Calculated properties

Mg2In2S5 (P-3m1) by r2SCAN+rVV10 -> size of the In NMR quadrupolar coupling C_Q 210 MHz, highest NQR transition frequency for In 35.1 MHz
N2S3O2 (C2/c) by r2SCAN+rVV10 -> size of the O NMR quadrupolar coupling C_Q 6.44 MHz, highest NQR transition frequency for O 1.78 MHz
CuAlSeS (Cc) by DFT-r2SCAN -> size of the Al NMR quadrupolar coupling C_Q 1.24 MHz, highest NQR transition frequency for Al 0.362 MHz, main component V_zz of the EFG tensor at Se -10.4 ×10²¹ V/m², EFG asymmetry parameter η at the Se site 0.69, main component V_zz of the EFG tensor at S 3.84 ×10²¹ V/m², EFG asymmetry parameter η at the S site 0.93
CsBiCdTe3 (Cmcm) by r2SCAN+rVV10 -> size of the Bi NMR quadrupolar coupling C_Q 174 MHz, highest NQR transition frequency for Bi 28.9 MHz, main component V_zz of the EFG tensor at Cd -4.76 ×10²¹ V/m², EFG asymmetry parameter η at the Cd site 0.59
Ba2InCrTe5 (Cmc2_1) by r2SCAN+rVV10 -> size of the Cr NMR quadrupolar coupling C_Q 2.19 MHz, highest NQR transition frequency for Cr 1.19 MHz
Pd2AuBi2 (Immm) by DFT-r2SCAN -> size of the Bi NMR quadrupolar coupling C_Q 63.6 MHz, highest NQR transition frequency for Bi 10.6 MHz
Sr2Pd4Ge3Sb (P-4m2) by DFT-r2SCAN -> size of the Sb NMR quadrupolar coupling C_Q 252 MHz, highest NQR transition frequency for Sb 75.5 MHz
Mg2TiO4 (Pbam) by DFT-r2SCAN -> size of the Ti NMR quadrupolar coupling C_Q 11.6 MHz, highest NQR transition frequency for Ti 2.48 MHz
CaMgAu2 (R-3m) by DFT-r2SCAN -> size of the Mg NMR quadrupolar coupling C_Q 10.7 MHz, highest NQR transition frequency for Mg 3.20 MHz
NiPd2 (I4/mmm) by DFT-r2SCAN -> size of the Pd NMR quadrupolar coupling C_Q 7.91 MHz, highest NQR transition frequency for Pd 2.37 MHz
TiV3W2 (P-3m1) by DFT-r2SCAN -> size of the V NMR quadrupolar coupling C_Q 1.49 MHz, highest NQR transition frequency for V 0.319 MHz
Cs3BaMg2Br9 (P-3m1) by r2SCAN+rVV10 -> size of the Mg NMR quadrupolar coupling C_Q 0.343 MHz, highest NQR transition frequency for Mg 0.103 MHz
Na2LiCrCl6 (R3) by r2SCAN+U -> size of the Cr NMR quadrupolar coupling C_Q 0.250 MHz, highest NQR transition frequency for Cr 0.125 MHz
Ni2IrInB (P4/mmm) by DFT-r2SCAN -> size of the In NMR quadrupolar coupling C_Q 163 MHz, highest NQR transition frequency for In 27.2 MHz, main component V_zz of the EFG tensor at B -0.59 ×10²¹ V/m², EFG asymmetry parameter η at the B site 0.00, size of the B NMR quadrupolar coupling C_Q 0.584 MHz, highest NQR transition frequency for B 0.292 MHz
Ba3CuIn2 (C2/c) by DFT-r2SCAN -> size of the In NMR quadrupolar coupling C_Q 125 MHz, highest NQR transition frequency for In 19.2 MHz
VAs (I41md) by DFT-r2SCAN -> size of the As NMR quadrupolar coupling C_Q 27.2 MHz, highest NQR transition frequency for As 14.3 MHz
Pt6CuGa (P4/mmm) by DFT-r2SCAN -> size of the Ga NMR quadrupolar coupling C_Q 2.07 MHz, highest NQR transition frequency for Ga 1.03 MHz
ZrGeTeSe3 (Cmc2_1) by r2SCAN+rVV10 -> size of the Ge NMR quadrupolar coupling C_Q 57.8 MHz, highest NQR transition frequency for Ge 9.59 MHz, main component V_zz of the EFG tensor at Te -28.9 ×10²¹ V/m², EFG asymmetry parameter η at the Te site 0.44
TlAgScCl5 (C2/c) by r2SCAN+rVV10 -> size of the Sc NMR quadrupolar coupling C_Q 11.2 MHz, highest NQR transition frequency for Sc 2.15 MHz
Na2Mn(CO3)(PO4) (P2_1/m) by r2SCAN+U -> size of the Mn NMR quadrupolar coupling C_Q 32.2 MHz, highest NQR transition frequency for Mn 9.66 MHz, main component V_zz of the EFG tensor at C 2.93 ×10²¹ V/m², EFG asymmetry parameter η at the C site 0.51, main component V_zz of the EFG tensor at P 1.82 ×10²¹ V/m², EFG asymmetry parameter η at the P site 0.05
K8HI4Cl3 (R-3m) by r2SCAN+rVV10 -> size of the Cl NMR quadrupolar coupling C_Q 2.69 MHz, highest NQR transition frequency for Cl 1.36 MHz
LaPd7As2 (I4/mmm) by DFT-r2SCAN -> size of the As NMR quadrupolar coupling C_Q 27.0 MHz, highest NQR transition frequency for As 13.5 MHz
TlGeICl2 (Cm) by r2SCAN+rVV10 -> size of the Cl NMR quadrupolar coupling C_Q 25.0 MHz, highest NQR transition frequency for Cl 12.5 MHz
NaLuSe2 (R-3m) by r2SCAN+rVV10 -> size of the Lu NMR quadrupolar coupling C_Q 71.3 MHz, highest NQR transition frequency for Lu 15.3 MHz, main component V_zz of the EFG tensor at Se -0.096 ×10²¹ V/m², EFG asymmetry parameter η at the Se site 0.00